According to r²SCAN+rVV10, the band of the symmetric C-H stretch of CH2 bonded to C and Si (mixed with the symmetric C-H stretch of CH2 bonded to two C; one mode per cell) at the reacting site after the step Si-H* + Si(nPr)Cl3 → Si-Si(nPr)Cl2* + HCl on Si(100)-(2×1) with the dangling bond of each dimer atom saturated by H (1.2 nm² per periodic cell) (remark: not checked against measurements; this method's intensities are noisy on Si and Ge, and weak ones by twofold or more; the product may have lower forms) has an I_IR per cell (E ⊥ surface) of 6.7 km/mol.